{"compound": "dissociative ionization of gas-phase AlF2 by electron impact to give AlF⁺ + F + 2e⁻", "method": "CCSD(T)//ωB97X-D3(BJ)", "remark": "not checked against measurements", "thermochemical threshold at 0 K [eV]": 14.20}
{"compound": "gas-phase dissociative ionization e⁻ + GaH2(SiMe3) → GaH2⁺ + SiMe3 + 2 e⁻", "method": "CCSD(T)//ωB97X-D3(BJ)", "remark": "not checked against measurements", "thermochemical threshold at 0 K [eV]": 9.98}
{"compound": "the gas-phase dissociative electron attachment e⁻ + OsO2F → OsO2 + F⁻", "method": "r2SCAN-D4//ωB97X-D3(BJ)", "remark": "not checked against measurements", "thermochemical threshold at 0 K [eV]": 1.88}
{"compound": "Cl⁻ formation from gaseous IrCl2(OH) by electron-induced ion-pair dissociation, leaving IrCl(OH)⁺", "method": "r2SCAN-D4//ωB97X-D3(BJ)", "remark": "not checked against measurements; a ground state's spin is unsure", "thermochemical threshold at 0 K [eV]": 8.50}
{"compound": "the gas-phase dissociative electron attachment e⁻ + GaCl2(OMe) → GaCl2 + OCH3⁻", "method": "PBE0-D3(BJ)//ωB97X-D3(BJ)", "remark": "not checked against measurements", "thermochemical threshold at 0 K [eV]": 2.04}
{"compound": "gas-phase dissociative electron attachment e⁻ + P(OEt) → P + OEt⁻", "method": "PBE0-D3(BJ)//ωB97X-D3(BJ)", "remark": "not checked against measurements", "thermochemical threshold at 0 K [eV]": 1.75}
{"compound": "F⁻ formation from gaseous SO2F2 by electron-induced ion-pair dissociation, leaving SO2F⁺", "method": "CCSD(T)//ωB97X-D3(BJ)", "remark": "not checked against measurements", "thermochemical threshold at 0 K [eV]": 11.76}
{"compound": "gas-phase ion-pair formation e⁻ + MeSH → SMe⁺ + H⁻ + e⁻", "system": "parent molecule: methanethiol", "method": "r2SCAN-D4//ωB97X-D3(BJ)", "remark": "not checked against measurements", "thermochemical threshold at 0 K [eV]": 11.94}
{"compound": "the gas-phase dissociative electron attachment e⁻ + HfF4(OMe2) → HfF4⁻ + Me2O", "method": "ωB97M-V//ωB97X-D3(BJ)", "remark": "not checked against measurements", "thermochemical threshold at 0 K [eV]": 0.55}
{"compound": "capture of a free electron by vapor-phase IrI(CO)2 with dissociation to IrI(CO)⁻ + CO", "method": "CCSD(T)//ωB97X-D3(BJ)", "remark": "not checked against measurements", "thermochemical threshold at 0 K [eV]": -0.89}
{"compound": "gas-phase ion-pair formation e⁻ + Rh(acac) → Rh⁺ + acac⁻ + e⁻", "system": "acac: acetylacetonato", "method": "ωB97M-V//ωB97X-D3(BJ)", "remark": "not checked against measurements; a ground state's spin is unsure; spin-contaminated; an atom's spin-orbit lowering may be too small", "thermochemical threshold at 0 K [eV]": 7.86}
{"compound": "gas-phase ion-pair formation e⁻ + NbEtF4 → NbEtF3⁺ + F⁻ + e⁻", "method": "ωB97M-V//ωB97X-D3(BJ)", "remark": "not checked against measurements", "thermochemical threshold at 0 K [eV]": 9.32}
{"compound": "gas-phase dissociative ionization e⁻ + GaH(NEtMe) → GaH + NEtMe⁺ (rearranged) + 2 e⁻", "method": "CCSD(T)//ωB97X-D3(BJ)", "remark": "not checked against measurements", "thermochemical threshold at 0 K [eV]": 6.89}
{"compound": "dissociative ionization of gas-phase TaCl5(AsH3) by electron impact to give TaCl4(AsH3)⁺ + Cl + 2e⁻", "method": "ωB97M-V//ωB97X-D3(BJ)", "remark": "not checked against measurements", "thermochemical threshold at 0 K [eV]": 10.51}
{"compound": "the gas-phase dissociative ionization e⁻ + GeEtCl2 → GeEtCl⁺ + Cl + 2 e⁻", "method": "ωB97M-V//ωB97X-D3(BJ)", "remark": "not checked against measurements", "thermochemical threshold at 0 K [eV]": 11.11}
{"compound": "e + SiH2(OSiH3) → SiH3O + SiH2+ + 2e (dissociative ionization, gas phase)", "method": "PBE0-D3(BJ)//ωB97X-D3(BJ)", "remark": "not checked against measurements", "thermochemical threshold at 0 K [eV]": 13.43}
{"compound": "SiH3⁺ + Ge(SiH3)2 + 2e⁻ fragmentation channel of gas-phase Ge(SiH3)3 under electron impact", "method": "CCSD(T)//ωB97X-D3(BJ)", "remark": "not checked against measurements", "thermochemical threshold at 0 K [eV]": 10.46}
{"compound": "gas-phase ion-pair formation e⁻ + AlF3(NCMe) → AlF2(NCMe)⁺ + F⁻ + e⁻", "system": "NCMe: acetonitrile", "method": "CCSD(T)//ωB97X-D3(BJ)", "remark": "not checked against measurements", "thermochemical threshold at 0 K [eV]": 9.70}
{"compound": "gas-phase dissociative ionization e⁻ + Ga(EtCp)Me → Ga(EtCp)⁺ + CH3 + 2 e⁻", "method": "r2SCAN-D4//ωB97X-D3(BJ)", "remark": "not checked against measurements", "thermochemical threshold at 0 K [eV]": 8.12}
{"compound": "F⁻ formation from gaseous MoOF by electron-induced ion-pair dissociation, leaving MoO⁺", "method": "CCSD(T)//ωB97X-D3(BJ)", "remark": "not checked against measurements; some of this molecule's thresholds have a large triples correction; a ground state's spin is unsure", "thermochemical threshold at 0 K [eV]": 10.12}
{"compound": "the gas-phase dissociative ionization e⁻ + Ru(C4H6)(CO)3 → Ru(CO)3 + 1,3-C4H6⁺ + 2 e⁻", "system": "ligand: butadiene", "method": "r2SCAN-D4//ωB97X-D3(BJ)", "remark": "not checked against measurements", "thermochemical threshold at 0 K [eV]": 11.37}
{"compound": "gas-phase dissociative ionization e⁻ + BHMe → BMe⁺ + H + 2 e⁻", "method": "r2SCAN-D4//ωB97X-D3(BJ)", "remark": "not checked against measurements", "thermochemical threshold at 0 K [eV]": 11.83}
{"compound": "the gas-phase ion-pair formation e⁻ + n-C3F7I → CF2ICF2⁻ (as loosely held pieces) + CF3⁺ + e⁻", "system": "parent molecule: heptafluoro-1-iodopropane", "method": "r2SCAN-D4//ωB97X-D3(BJ)", "remark": "not checked against measurements", "thermochemical threshold at 0 K [eV]": 9.73}
{"compound": "OH⁺ + CuF + 2e⁻ fragmentation channel of gas-phase CuF(OH) under electron impact", "method": "ωB97M-V//ωB97X-D3(BJ)", "remark": "not checked against measurements; the double hybrid and the other functionals disagree", "thermochemical threshold at 0 K [eV]": 15.77}